Computed values

At the r2SCAN on r2SCAN+rVV10 geometries level, a slab model of the monoclinic HfO2 (100) surface (P21/c, free-standing, 6 cation layers) (with 1 adsorbed HF per face in a 27 Å² surface unit cell) (remark: not checked against measurements) shows a surface energy γ (mean of both faces, relative to the crystal and free HF at 0 K) of 0.5 J m⁻², a ΔE vs. bulk m-phase (P21/c) and free HF at 0 K of 148.7 meV per cation and a binding energy per adsorbed HF relative to the pristine film (negative for favorable binding) of -2.444 eV. At the HSE06 on r2SCAN+rVV10 geometries level, a freestanding (010)-oriented Hf0.5Zr0.5O2 thin film 6 cation layers thick, cut from the ferroelectric orthorhombic Pca2_1 phase (polar along c, Hf and Zr ordered in alternate layers, after adsorption of 4 H2O on each face of the 27 Å² cell) (remark: the same calculation in r2SCAN+rVV10 missed its lab check) shows a surface energy γ (mean of both faces, relative to the crystal and free H2O at 0 K) of -0.6 J m⁻² and a binding energy per adsorbed H2O relative to the pristine film (negative for favorable binding) of -1.017 eV. According to one-shot HSE06 on r2SCAN+rVV10 orbitals and geometries, an isolated slab with 3 metal-atom layers built from bulk P42/nmc ZrO2 in the (101) orientation (each surface loses 4 O per 45 Å² cell and gains 2 F per O lost, hkl referred to a 3.6 × 3.6 × 5.2 Å cell) (remark: not checked against measurements; it may have no barrier to the lower form; only metastable) has a surface energy γ (mean of both faces, relative to the crystal and free HF and H2O at 0 K) of -0.7 J m⁻², an energy measured from bulk monoclinic (P21/c) and reservoirs of free HF and H2O at 0 K of -212.7 meV per cation, a substitution energy per O replaced with 2 F, relative to the clean slab, with HF as reactant and H2O as by-product (negative if exothermic) of -1.279 eV and an ionisation energy change ΔIE from the bare film (bulk band-edge reference, two-face average) of 2.69 eV.